## gaseous IrCp(vtms)(CO), name: carbonyl(cyclopentadienyl)(vinyltrimethylsilane)iridium
G0W0@ωB97X-D3(BJ)//ωB97X-D3(BJ) results
remark: not checked against measurements
ionisation energy of occupied level 19, counted from the highest, degenerate levels grouped: 15.1 eV
ionisation energy of occupied level 20, counted from the highest, degenerate levels grouped: 15.7 eV
ionisation energy of occupied level 21, counted from the highest, degenerate levels grouped: 15.9 eV
ionisation energy of occupied level 22, counted from the highest, degenerate levels grouped: 18.0 eV
ionisation energy of occupied level 23, counted from the highest, degenerate levels grouped: 18.4 eV
ionisation energy of occupied level 24, counted from the highest, degenerate levels grouped: 18.4 eV

## gaseous Co(C2Me2)(CO)(NO), name: (2-butyne)(carbonyl)(nitrosyl)cobalt
G0W0@ωB97X-D3(BJ)//ωB97X-D3(BJ) results
remark: not checked against measurements; spin-contaminated
ionisation energy of occupied level 19, counted from the highest, degenerate levels grouped: 15.1 eV
ionisation energy of occupied level 20, counted from the highest, degenerate levels grouped: 15.5 eV
ionisation energy of occupied level 21, counted from the highest, degenerate levels grouped: 15.7 eV
ionisation energy of occupied level 22, counted from the highest, degenerate levels grouped: 15.9 eV
ionisation energy of occupied level 23, counted from the highest, degenerate levels grouped: 16.4 eV
ionisation energy of occupied level 24, counted from the highest, degenerate levels grouped: 16.4 eV